[CCSD(T)//ωB97X-D3(BJ)] the gas-phase dissociation Rh(dmae) → Rh + dmae, dmae: 2-dimethylaminoethoxo (remark: not checked against measurements; a ground state's spin is unsure; an atom's spin-orbit lowering may be too small): bond cleavage energy at 0 K = 3.48 eV